First-principles data

With r2SCAN+rVV10, we obtain for a Pbcn Hf0.5Zr0.5O2 (100) slab in vacuum (4 cation layers) (pristine surface, alternating planes of hafnium and zirconium, indexed using lattice parameters 4.9, 5.7 and 5.2 Å) (remark: not checked against measurements; it may have no barrier to the lower form; only metastable) a γ_surf (mean of both faces) of 2.25 J m⁻², a ΔE_tot w.r.t. the bulk P21/c phase of 1174.1 meV per cation, an E_rel with respect to the lowest minimum located for this film of 114 meV per cation and a magnitude of the vacuum-level offset between the two faces of 0.00 eV.